Calculated properties

interstitial-type O defect near the boundary of non-crystalline HfO<sub>2</sub> on non-crystalline In<sub>3</sub>GaZn<sub>2</sub>O<sub>8</sub>, distance to interface 2 = 5.4 Å, in a-In<sub>3</sub>GaZn<sub>2</sub>O<sub>8</sub>, CN(O) = 2 at q = +2, CN(In) = 2 and CN(Zn) = 1 at q = -2
functional: HSE06
remark: one site in one model; a metastable level; the glass itself may hold the carrier; its depth differs with its charge; this method missed its lab check; includes rebonding
vertical charge transition level above the VBM of amorphous In<sub>3</sub>GaZn<sub>2</sub>O<sub>8</sub> (charge +1 → 0): 3.05 eV
structural relaxation energy after vertical charging, q = +1 to q = 0: 2.43 eV
mass-weighted atomic displacement on charge capture or emission, ΔQ (+1/0): 15.5 amu^½ Å